DFT results

Task: estimate the GGA-PBEsol result for the (11-20) surface of Lu2Pt2BiSb (R3m) (6.9 Å film).
Answer: mean distance to the nearest neighbour 2.741 Å, distance between the film's outermost nuclei 5.167 Å and shortest distance between two atoms 2.651 Å

Task: estimate the GGA-PBE result for the (100) surface of Cd2HgTe3 (I-4m2) (7.1 Å film).
Answer: mean distance to the nearest neighbour 2.823 Å, distance between the film's outermost nuclei 5.113 Å and shortest distance between two atoms 2.809 Å